DFT results

According to transition-state theory on optB88-vdW//r2SCAN+rVV10, MoOCl4 adsorbed on a full inhibitor layer of acetic acid (bound by AcOH + OH* → C2H3O2* + H2O; 3.4 per nm²), less one molecule per cell, on amorphous SiO2 with 4.1 OH per nm² (1.45 nm² cell) (remark: not checked against measurements; one patch of a glass that a learned potential made; the slab has a lower form; with estimated vibrations) has an activation energy for molecular desorption from the Arrhenius equation at 400 °C of 1.00 eV, a log10 of the molecular desorption rate constant in s⁻¹ at 250 °C of 7.8, a log10 of the molecular desorption rate constant in s⁻¹ at 400 °C of 10.0 and a log10 of the molecular desorption rate constant in s⁻¹ at 550 °C of 11.3.